Simulation summary

At the DFT (PBEsol) level, hexagonal La$_3$Co$_3$Sb (space group P6$_3$/m, #176) shows a density of states within about 0.4 eV of the Fermi level of 1.238 states/eV per atom, a spin polarisation near the Fermi level of -42.25 % and a largest spin moment on one atom of 0.924 μB.
At the HSE06+SOC level, CaMg5As4 (space group P-3m1) shows a computed widest gap near the Fermi level of 1.571 eV and a computed gap between filled and empty levels of 1.571 eV.
At the DFT (PBEsol) level, a Fe atom occupying a Mn lattice site (FeMn) in trigonal Mn$_2$Rh$_3$Sb (space group P$\bar{3}$m1, #164) (1 in 12) shows a substitution energy of 0.64 eV.
According to r2SCAN meta-GGA, a Pb atom occupying an Ag lattice site (PbAg) in tetragonal AgHg$_2$GaS$_4$ (space group I$\bar{4}$2m, #121) (1 in 4) has a substitution energy of 0.64 eV.
At the DFT-LDA level, a (110) surface slab of HfPdCu (about 7 Å thick, with Co for the outermost Cu) shows a net moment of 0.18 μB per atom.
At the r²SCAN+D3(BJ) level, Si substituting for As (site 2 of 2) in a sheet of As2O3 (1 in 8) shows a net spin moment of the cell of 1 μB and a largest spin moment on one atom of 0.137 μB.
At the HISS level, a 2D sheet of monoclinic CrPd$_2$O$_6$ (space group C2/m, #12) (3 layers) shows a largest spin moment on one atom of 1.837 μB.
According to MACE-MPA-0 (machine-learned potential), an In atom occupying a Sn lattice site (InSn) (next to 3 Pd and 3 Rh) in trigonal La$_2$Rh$_3$PdSn$_2$ (space group P3m1, #156) (1 in 8) has a substitution energy of 0.50 eV.
At the r2SCAN meta-GGA level, a neutral vacant Pt site (VPt) (4-fold site) in tetragonal YPt$_2$Ge$_2$ (space group P4/nmm, #129) (30-atom cell) shows a density of states within about 0.4 eV of the Fermi level of 0.446 states/eV per atom.
At the DFT (PBEsol) level, a neutral vacant Zr site (VZr) (8-fold site) in hexagonal Zr$_5$Sn$_3$C (space group P6$_3$/mcm, #193) (36-atom cell) (remark: doubtful: the average over energy may be far from the value at the Fermi level itself, and can even change the other way) shows a density of states within about 0.4 eV of the Fermi level of 0.561 states/eV per atom.
According to PET-OMat-S (machine-learned potential), the (110) surface plane of cubic RuCo$_2$Al (space group Fm$\bar{3}$m, #225) (6.1 Å film) has a surface energy of 1.98 J/m².
At the r2SCAN meta-GGA level, the (110) surface plane of monoclinic FeIr$_2$Ni$_8$ (space group C2/m, #12) (10.3 Å film) shows a net moment of 0.98 μB per atom.
According to r2SCAN meta-GGA, the (100) surface plane of tetragonal ZrAu (space group P4/nmm, #129) (12.3 Å film) has a work function of 3.48 eV.
At the vdW-DF-cx level, a neutral Ir interstitial (Ir$_{i}$) in rhombohedral Mg$_2$IrInO$_6$ (space group R3, #146) (40-atom cell, from the pure elements) (remark: not the ground state; doubtful: it includes the strain energy of another functional's geometry) shows a defect formation energy of 1.94 eV.
According to r2SCAN meta-GGA, the (110) surface plane of cubic YScPd$_2$ (space group Fm$\bar{3}$m, #225) (7.1 Å film) has a mean distance to the nearest neighbour of 2.839 Å, a distance between the film's outermost nuclei of 5.007 Å and a shortest distance between two atoms of 2.751 Å.
According to DFT (PBEsol), Cs2UI4Br2 (space group I4/mmm) has a volume of 42.6 Å³ per atom.
At the DFT (PBEsol) level, the (100) surface plane of orthorhombic PbS$_2$ (space group Pnnm, #58) (10.8 Å film) shows a surface energy of 0.38 J/m².
At the r2SCAN meta-GGA level, a Hf atom occupying a Mo lattice site (HfMo) in A15 Mo$_3$Sn (space group Pm$\bar{3}$n, #223) (1 in 24) shows a lattice constant a of 5.109 Å, a mean distance from the doped site to its 14 nearest neighbours of 2.988 Å and a change in volume per atom of 0.923 %.
At the DFT-LDA level, tetragonal ordered AlP$_{0.5}$As$_{0.5}$ (space group P4/mmm, #123) shows a volume of 16.7 Å³ per atom.
According to HSE12s, a neutral vacant Se site (VSe) (next to 2 Ga) in tetragonal ordered In$_{0.5}$Ga$_{0.375}$Al$_{0.125}$Se (space group P$\bar{4}$2m, #111) (32-atom cell) has a density of states within about 0.4 eV of the Fermi level of 0.111 states/eV per atom.
According to r2SCAN meta-GGA, the (100) surface plane of orthorhombic CoNi$_3$ (space group Imm2, #44) (3.7 Å film) has a surface energy of 2.46 J/m².
At the HSE06 hybrid DFT level, monoclinic FePd$_3$Ni$_2$ (space group P2/m, #10) (remark: doubtful: it relaxed to a cell whose proportions differ from the given one's by over 8%) shows a density of states within about 0.4 eV of the Fermi level of 0.346 states/eV per atom, a spin polarisation near the Fermi level of -51.16 % and a largest spin moment on one atom of 3.716 μB.
According to M08-SO, a P atom occupying a Se lattice site (PSe) (site 2 of 2) in orthorhombic ordered HgS$_{0.25}$Se$_{0.75}$ (space group Pmn2$_1$, #31) (1 in 12) (remark: doubtful: the k-mesh, or the interpolation on it, may be too coarse) has a computed widest gap near the Fermi level of 1.659 eV and a computed gap between filled and empty levels of 1.659 eV.
According to r²SCAN+SOC, tetragonal SrCuGaSi$_2$ (space group I$\bar{4}$m2, #119) has a density of states within about 0.2 eV of the Fermi level of 0.179 states/eV per atom.